Q: What does MACE-MPA-0 (machine-learned potential) give for KRbSn2SO2 (C2/m)?
A: The bulk modulus is 21 GPa.

Task: estimate the SevenNet-l3i5 (machine-learned potential) result for TiVN (P21/c).
Answer: bulk modulus 258 GPa